Calculated properties

With HSE06+D3(BJ)//r2SCAN+rVV10, we obtain for Na on 1L 1T-SnS2 (one adsorbed atom) (remark: the same calculation in r2SCAN+rVV10 missed its lab check on metal adatoms; the program warned about an electronic state; may depend on the cell and k-mesh) an energy change on adsorbing an isolated atom on the surface (negative if bound) of -2.351 eV.

Calculations on interstitial Ir in monoclinic HfO2 (P21/c) (charge +2, spin 1/2, about Ci symmetry, nucleus: Ir with 4 O at 2.01 to 2.03 Å and 2 Hf at 2.58 Å, part of the defect and with the most spin) with DFT-HSE06 (remark: transition-metal guests' couplings missed their lab check; the orbital term is left out, and may be large; the isotropic part lacks core polarization; in a test radical the isotropic part was over 25% off the all-electron value) yield an anisotropic ¹⁹³Ir hyperfine constant b (A∥ = a + 2b) of 13.5 MHz.

Calculations on the etch step (*O)2SiCl2 + HCl(g) → (*O)SiCl3 + *OH (HCl breaking the Si-O back bond; once the site has reacted with 1 HCl) on SiO2(101) (α-cristobalite, 4.9 Cl/nm²) (lateral cell size: 1.63 nm²) with r2SCAN+rVV10 yield a Si-Cl distance at the transition state (a bond that the reaction forms) of 2.44 Å, a O-H distance at the transition state (a bond that the reaction forms) of 1.06 Å, a scissile Cl–H bond length in the transition structure of 1.72 Å and a scissile Si–O bond length in the transition structure of 1.80 Å.

With ωB97M-V//ωB97X-D3(BJ), we obtain for the protolysis reaction TaI5(g) + HN(CH3)2(g) → Ta(N(CH3)2)I4(g) + HI(g) an Eckart-barrier tunneling enhancement factor at the highest saddle point at 100 °C of 1.4, an Eckart-barrier tunneling enhancement factor at the highest saddle point at 200 °C of 1.2, an Eckart-barrier tunneling enhancement factor at the highest saddle point at 300 °C of 1.2 and an Eckart-barrier tunneling enhancement factor at the highest saddle point at 400 °C of 1.1.

Calculations on wurtzite AlN with Sc on an Al site paired with a vacant N site at the 180° domain wall on (21-30) (IDB* wall with one kink per 2.5 unit cells, moving by kink propagation, q = +1, defect sites (0.333, 0.667, 0) and (-0.333, 0.333, 0) in the non-polar parent cell, wall area per defect 123 Å²) with PBEsol on r2SCAN+rVV10 geometries (remark: not checked against measurements; uncorrected for its images' field, which can attract the wall) yield an overall barrier to wall passage through the defect, lower-barrier direction of 1.748 eV and an overall energy barrier for the domain wall to pass the defect, harder direction of 1.786 eV.

With DD-r2SCAN, we obtain for a pair made of a Ta substitutional on Hf and an Al substitutional on Hf in ordered Hf0.5Zr0.5O2 (Pc, No. 7) (atomically ordered alloy, global-minimum geometry for each charge state q) (remark: not checked against measurements) an ε(0/+1) − Ev of 1.33 eV, a pressure derivative of the (+1/0) level position above the valence-band maximum of -3 meV/GPa and a linear pressure coefficient of E_CBM − ε(+1/0) of 16 meV/GPa.

Calculations on Os on Al's site in α-Al2O3 (R-3c) (charge +3, spin 1, about C1 symmetry, nucleus: Al with 6 O at 1.78 to 2.17 Å, 2.92 Å from the atom with the most spin) with r2SCAN on HSE06 geometries yield a ²⁷Al quadrupolar coupling constant of -4.56 MHz and a Voronoi spin population of the atom of 0.004 electrons.

With rev-vdW-DF2, we obtain for Ru(CH2CHCHCH2)(PhEt) adsorbed on Ru(0001) precovered with 10.1 H per nm² (1.59 nm² cell, PhEt: ethylbenzene) (remark: this method missed its lab check on clean surfaces; an adsorbate's ring lies on the surface, and has nearly left its metal; a bond is so stretched that an adsorbate may be little more than its pieces; the search may have missed a lower arrangement of the layer) a ΔE_ads relative to the clean surface (positive = weaker adsorption) of 0.69 eV.